First-principles data

Crystal; Symmetry; Case; Functional; Remark; Result
bare monoclinic HfO2(001); -; C atom (bonded to H, O and 2 C) of intact adsorbed AlMe2(OiPr), coverage 0.95 per nm²; PBEsol ΔSCF on r2SCAN+rVV10 geometries; "not checked against measurements; the surface is metastable, as it has a lower form; at best metastable, as a reacted form is lower; a bond of the surface opens"; shift in carbon 1s binding energy from that of carbon bonded to H, O and 2 C in an isolated AlMe2(OiPr) molecule 0.17 eV
(110) surface of molybdenum with a 2×1 superstructure of oxygen in threefold hollows at half-monolayer coverage; -; "C atom (in C9H17N2Zr; bonded to 3 H and N; one of 4 alike) of reacted ZrCp(NMe2)3 (split into C9H17N2Zr (on Mo and O) and C2H6N (on Mo)), coverage 0.89 per nm²"; PBEsol ΔSCF on r2SCAN+rVV10 geometries; "not checked against measurements; other products may be lower"; C 1s XPS chemical shift vs. C bonded to 3 H and N in gas-phase CpZr[N(CH3)2]3 (adsorbate-free surface work function added) -0.50 eV
dried amorphous SiO2, with strained, exposed Si and 1.4 free OH per nm²; -; "C atom (bonded to H and 2 C; one of 5 alike) of intact adsorbed SiPh(OMe)3, coverage 0.69 per nm²"; PBEsol ΔSCF on r2SCAN+rVV10 geometries; "not checked against measurements; one small patch, and a learned potential made the glass; the surface is metastable, as it has a lower form; at best metastable, as a reacted form is lower"; core-level C 1s binding-energy shift (relative to C bonded to H and 2 C in gaseous SiPh(OMe)3, a mean over 5 such atoms) 0.68 eV
hydroxylated anatase TiO2(001), with 4.7 terminal OH per nm²; -; "C atom (bonded to H, C and N; one of 2 alike) of intact adsorbed 1,3-dimethylimidazol-2-ylidene, coverage 0.78 per nm²"; PBEsol ΔSCF on r2SCAN+rVV10 geometries; "not checked against measurements; the real surface's full reconstruction is left out; at best metastable, as a reacted form is lower"; core-level C 1s binding-energy shift (relative to C bonded to H, C and N in gaseous IMe) 0.43 eV
Cl/Ge(100)-(2×1) (1 ML, one Cl per dimer atom); -; "C atom (in C8H24HfN4; bonded to 3 H and N; C-N 1.48 Å; one of 2 alike) of reacted Hf(NMe2)4 (turned into C8H24ClHfN4 (with Cl from the slab, on Ge)), coverage 0.78 per nm²"; HSE06 ΔSCF on r2SCAN+rVV10 geometries; "not checked against measurements; other products may be lower"; core-level shift of C 1s, referenced to C bonded to 3 H and N in isolated Hf(NMe2)4, mean of 8 such atoms -0.27 eV
bare rutile SnO2(110); -; "C atom (in C9H17HfN2; bonded to H, 2 C and Hf; one of 5 alike) of reacted HfCp(NMe2)3 (split into C9H17HfN2 (on O) and C2H6N (on Sn)), coverage 0.78 per nm²"; r2SCAN ΔSCF on r2SCAN+rVV10 geometries; "not checked against measurements; other products may be lower"; "C 1s BE shift from gas-phase CpHf(NMe2)3 (reference atom: C bonded to H, 2 C and Hf) 0.85 eV; initial-state part of the C 1s shift (relative to C bonded to H, 2 C and Hf in gaseous HfCp(NMe2)3) 1.82 eV; final-state (screening) contribution to the C 1s core-level binding-energy shift relative to C bonded to H, 2 C and Hf in gaseous HfCp(NMe2)3 -0.97 eV"
bare β-Ga2O3(010); -; "C atom (in C2H6N; bonded to 3 H and N; C-N 1.40 Å) of reacted SiH(NMe2)3 (split into C4H12N2Si (on Ga and O), H (on Ga) and C2H6N (on Ga)), coverage 0.73 per nm²"; HSE06 ΔSCF on r2SCAN+rVV10 geometries; "not checked against measurements; the surface is metastable, as it has a lower form; other products may be lower"; C 1s binding energy shift with respect to C bound to 3 H and one N in gaseous tris(dimethylamino)silane 0.25 eV
h-BN; P63/mmc, #194; pair made of Be replacing B and C replacing B, at the measured lattice, charge 0, atom: C with 3 N at 1.33 to 1.39 Å, part of the defect; r2SCAN ΔSCF; such values missed their lab check; "C 1s XPS chemical shift vs. C on the N site (q = -1) 9.00 eV; initial-state term of ΔE_B(C 1s) (reference: C on the N site, defect charge -1) 8.87 eV; C 1s XPS shift due to final-state effects (referenced to carbon substituting for nitrogen in the -1 charge state) 0.13 eV"